DFT results

Task: estimate the DFT-HSE06 result for Cu4Ca4SbAs3 [I4mm, #107] (pressure: 10 GPa).
Answer: volume 18.3 Å³/atom